Computed values

r2SCAN meta-GGA run on CoP (Pnma) finished: reflectance (450 nm) = 41 %, reflectance (550 nm) = 49 %, reflectance (633 nm) = 50 %, reflectance (650 nm) = 50 %